Simulation summary

calcium iodide [P4₂/mnm]
functional: PET-MAD-S 1.6 (machine-learned potential)
cell volume per atom: 42.6 Å^3/atom